First-principles data

wurtzite AlN (P6₃mc), N interstitial complexed with B substituting for Al, spin-1/2 center with charge 0, near-Cs symmetry by DD-PBE0 on HSE06 geometries => N↑ − N↓ summed over all Al atoms 0.06 electrons, N↑ − N↓ summed over all B atoms 0.00 electrons, N↑ − N↓ summed over all N atoms 0.95 electrons